DFT results

Sc3Hf8Cu8 [I4/mmm, No. 139] was studied in r2SCAN, where its formation energy per atom equals -0.17 eV atom⁻¹.